Computed values

* Yb2InPb2 (Cmmm): PBEsol, at 300 K with vibrations mean atomic volume at room temperature from the PBEsol functional with lattice vibrations 27.08 Å³ per atom
* LuAuO₂ (R3̄m), gap: HSE06, wavelength: 589, thickness: 500: r2SCAN+rVV10 with independent particles and HSE06's gap, where absorption reaches 1 per μm photon energy at which the absorption coefficient reaches 1 μm⁻¹ 3.47 eV
* NaNbN₂ (Cm), no spin: r²SCAN mass density 4.94 g/cm^3, atomization energy per atom 5.26 eV/atom
* silver antimony diselenide (AgSbSe₂) (R3̄m): HSE06 theoretical lowest direct bandgap 1.04 eV, mass density 6.74 g/cm^3, energy relative to competing phases 54 meV atom⁻¹; vs measured: density 6.6 g/cm³ (rhombohedral)